Computed values

GFN1-xTB (tight binding) predicts that PbTi$_{3}$O$_{7}$ (space group P2$_{1}$/m) (+1.5% strain applied along the [010] axis) has a calculated band gap E$_{g}$ of 1.49 eV.
HSE06 gives LaNiGaSi (space group Cmcm) a formation energy per atom of -0.79 eV per atom.
LC-ωPBE predicts that WAlSe$_{4}$ (space group C2/m) (remark: doubtful) has a calculated lowest direct band-gap energy E$_{dir}$ of 4.226 eV.
HSE06 predicts that La$_{5}$As$_{4}$Bi (space group I4/mmm) (-3% strain applied along the [110] axis) has a calculated band gap E$_{g}$ of 0.00 eV.